We ran r²SCAN on an antimony dopant on a tellurium site (site 5 of 7) in Pb5Sn3SeTe7 in #160 (4.76% Sb) and found that its lattice parameter along the a axis is 4.527 Å, its c-axis length is 89.65 Å, its avg. dopant–NN distance (6 neighbors) is 3.139 Å and its per-atom volume change ΔV/V0 is -0.274 %.

We ran r²SCAN on SrMg5P4 in P-3m1 and found that its me* is 0.47 m_e.

When BaOsF6(11-20) surface in #166 (7.5 Å film) is calculated with HSE06, the avg. NN distance rNN is 2.044 Å, the slab thickness between the outermost nuclei is 6.533 Å and the smallest interatomic separation is 1.910 Å.

We ran mTASK on TiSi3C4 in #156 and found that its calculated largest gap near EF is 1.384 eV and its calculated energy separation between the highest filled and lowest empty states is 1.384 eV.